AlCaBO4 in P1 was studied in r2SCAN, where its density equals 3.12 g/cm3, its energy relative to competing phases equals 57 meV/atom and its E_coh per atom equals 6.41 eV per atom.